| compound | symmetry | system | theory | remark | result |
|---|---|---|---|---|---|
| Ir2TaScCa | I-4m2, No. 119 | - | DFT-PBEsol | - | bulk modulus 135 GPa |
| GeO | Pca21 | - | r2SCAN+rVV10 | - | volume per atom 15.8 Å³/atom |
| Rh2PdZn3 | P4/mmm | - | DFT-PBEsol | - | E_f -0.46 eV atom⁻¹ |
| HgSiS | Pmn2_1, No. 31 | - | DFT-r2SCAN | without LO-TO splitting | highest optical phonon frequency at Γ 384 cm^-1 |
| Ba2SrTe3 | P-3m1 | - | GW (G₀W₀@PBE) | - | theoretical band-gap energy 2.72 eV |
| Nb5Pt3 | Cmmm | - | DFT-HSE06 | - | frequency of the lowest Γ-point optical mode (negative values denote imaginary frequencies) 49.42 cm^-1 |
| LiMn3S4F2 | P-3m1 | +1% uniaxial strain along [11-20] | r2SCAN+rVV10 | - | volume per atom 15.9 Å³/atom |
| Co2TiGe | Fm-3m, No. 225 | +2% biaxial strain in (110), no Poisson relaxation | DFT-PBEsol | - | average DOS within approximately ±0.2 eV of the Fermi level 0.367 states/eV per atom; mean Fermi velocity ⟨v_F⟩ 2.748 10⁵ m/s; near-E_F spin polarization 42.65 %; largest single-site spin moment (m_max) 1.035 μB; strain energy 13.63 meV/atom; mean biaxial stress (tension positive) 8.725 GPa |